Simulation summary

[HSE06] rhombohedral La₆SnO₁₂ [R3̄, rhombohedral], neutral v_La defect, supercell of 38 atoms: density of states within about 0.4 eV of the Fermi level = 0.686 states/eV per atom
[PBEsol] Ta3VMn4Co8 [Pm-3m]: density of states within about 0.4 eV of the Fermi level = 0.793 states/eV per atom, spin polarisation near the Fermi level = 20.67 %, shear modulus (Hill average) = 91.19 GPa, Young's modulus (Hill average) = 240.1 GPa, highest zone-centre vibration of the computed cell = 280.4 cm⁻¹, largest spin moment on one atom = 3.224 μB
[PBEsol] tetragonal Ca₂MgGa₃Al₄ [P4̄m2, tetragonal], neutral v_Ca defect, supercell of 30 atoms: density of states within about 0.4 eV of the Fermi level = 0.282 states/eV per atom
[HSE06+D3(BJ)] TiPt2SSe5 [P3m1], I substituting for S, 1 in 4: density of states within about 0.4 eV of the Fermi level = 0.297 states/eV per atom